- Ba$_2$GeO$_2$S$_2$ (#11): DFT-PBEsol bulk modulus 45 GPa
- YLuBiSbO$_8$ (#5): DFT-r2SCAN bulk modulus 153 GPa
- Y$_3$In$_3$ZrTe$_8$ (#166): DFT-PBEsol bulk modulus 28 GPa
- Hf$_2$ZrS$_4$Se$_2$ (#8): rVV10 bulk modulus 38 GPa
- W5Ag2 (C2/m): EAM (force field) bulk modulus 220 GPa
- Rb2K2Cd2SnSi (Amm2): DFT-r2SCAN bulk modulus 16 GPa
- CoNi$_5$ (#65): DFT-PBEsol bulk modulus 232 GPa
- Ni$_5$In$_3$Sn$_2$ (#63): DFT-PBEsol bulk modulus 132 GPa
- AlNb$_2$W$_5$ (#6): DFT-r2SCAN bulk modulus 249 GPa
- Pt$_8$Al (#139): DFT-PBEsol bulk modulus 273 GPa
- CdZn$_3$O$_4$ (#121): SevenNet-l3i5 (machine-learned potential) bulk modulus 123 GPa
- Ba$_2$Cu$_2$HfS$_5$ (#12): DFT-PBEsol bulk modulus 63 GPa
- Y$_8$IrZn$_2$ (#12): DFT-PBEsol bulk modulus 57 GPa
- ScTiIrNi (#216): DFT-PBEsol bulk modulus 176 GPa
- BiSbO$_3$ (#4): SevenNet-0 (machine-learned potential) bulk modulus 24 GPa
- AgAuSb$_2$Te$_2$ (#8): PET-OMat-S (machine-learned potential) bulk modulus 25 GPa
- cubic AuHf₃N (#221): DFT-PBEsol bulk modulus 188 GPa
- Au$_5$Ga$_2$Sn$_2$ (#2): DFT-PBEsol bulk modulus 98 GPa
- Hf$_2$ZrIrAu$_2$Al$_3$ (#38): MACE-MPA-0 (machine-learned potential) bulk modulus 147 GPa
- SnSiO4 (C2221): MACE-MPA-0 (machine-learned potential) bulk modulus 19 GPa
- In$_2$Al$_3$P$_3$S$_3$ (#25): DFT-PBEsol bulk modulus 47 GPa
- NbRhNi (#38): DFT-PBEsol bulk modulus 237 GPa
- Eu$_2$Co$_3$RuSi$_4$ (#21): SevenNet-l3i5 (machine-learned potential) bulk modulus 107 GPa
- Zn6Sb3AsO12 (Pc): DFT-PBEsol bulk modulus 19 GPa